Calculated properties

With HSE06 on r²SCAN geometries, we obtain for an O atom (bonded to 2 In and 2 Zn at 1.94 to 2.17 Å) in a-In-Zn-O (cation ratio In:Zn = 1:5) (pristine, quenched model 4) (remark: such values missed their lab check; a learned potential made the glass) a ¹⁷O quadrupole coupling constant (C_Q) of -1.19 MHz. With r2SCAN, we obtain for Tl on Si's site at the 90° Shockley partial in Si (Fd-3m) (Burgers vector 1/6⟨112⟩, line along ⟨110⟩, glide plane (111), core structure: glide set, with the single-period reconstruction, one defect per 15.4 Å of line) (remark: this method missed its lab check) an Eb to the dislocation (Eb > 0 attractive), EF − E_VBM = 0.08 eV of 0.74 eV and an Eb to the dislocation (Eb > 0 attractive), EF − E_VBM = 0.59 eV of 0.75 eV. With r²SCAN on HSE06 geometries, we obtain for Cl_O–O_i in α-Al2O3 (charge 0, spin 1/2, about C1 symmetry, nucleus: Al with 7 O at 1.87 to 2.18 Å, 1.95 Å from the atom with the most spin) (remark: this charge is never the stable one; the isotropic part lacks core polarization) an isotropic component of the aluminum-27 hyperfine interaction of -26.1 MHz and a b(²⁷Al) = (A∥ − A_iso)/2 of -0.81 MHz. Calculations on the band of the rock of CH2 bonded to C and N (mixed with the rock of CH3 bonded to C; one mode per cell) at the reacting site after the step O-H* + (O)2Hf(NEtMe)2* → (O)3Hf(NEtMe)* + HNEtMe (earlier: Hf(NEtMe)4 binds at O-H and loses NEtMe as HNEtMe, then the grafted group loses NEtMe as HNEtMe to another O-H) on amorphous SiO2 with 4.1 OH per nm² (1.5 nm² cell) with rev-vdW-DF2 (remark: such values missed their lab check in r2SCAN+rVV10; one small patch, and a learned potential made the glass; the product may have lower forms) yield a vibrational frequency in the harmonic approximation of 769 cm-1. With PBEsol at r²SCAN's lattice, we obtain for Sn_Ga–F_i in GaN (charge 0, Cs symmetry, local vibrational mode: the highest of 6, mostly of atoms other than the defect's F) a vibrational frequency in the harmonic approximation of 787 cm-1. With harmonic transition-state theory on RPBE//rev-vdW-DF2, we obtain for HCOOH* dissociation to CHOH* + O* on CH2CHCH2/Ru(0001) with 2.9 CH2CHCH2 species/nm² (supercell area of 1.02 nm²) (remark: any barrier to entering the layer is left out) a log10 of the unblocked reaction probability per gas-surface encounter at 300 °C (no blocking by the layer) of -13.7. With HSE06, we obtain for Y_La–O_i in hexagonal La2O3 (P-3m1) (most favourable atomic arrangement for each defect charge) (remark: not checked against measurements) a formation energy change ΔE_form of the defect in charge state 0 for a -1.5% hydrostatic change in cell volume of 81 meV, a formation energy change ΔE_form of the defect in charge state 0 for a +1.5% hydrostatic change in cell volume of -80 meV, an E_form(ε_biax = -2%) − E_form(ε_biax = 0), (001) plane, q = 0 of 11 meV, an E_form(ε_biax = +2%) − E_form(ε_biax = 0), (001) plane, q = 0 of -56 meV, a formation energy at -1% strain under [100] uniaxial stress relative to the unstrained crystal, charge state 0, energetically most favourable orientation of -27 meV and a formation energy at +1% strain under [100] uniaxial stress relative to the unstrained crystal, charge state 0, energetically most favourable orientation of -41 meV. Calculations on an O atom (bonded to O and In of the surface) of adsorbed atomic O on bare bixbyite In2O3(111) (coverage 0.56 per nm²) with PBEsol ΔSCF on r²SCAN+rVV10 geometries (remark: a bond of the surface opens) yield an O 1s core ionization energy (relative to the vacuum level of the surface with no adsorbate, calibrated using one experimental peak) of 535.90 eV and a ΔBE(O 1s) vs. the substrate peak of 0.79 eV.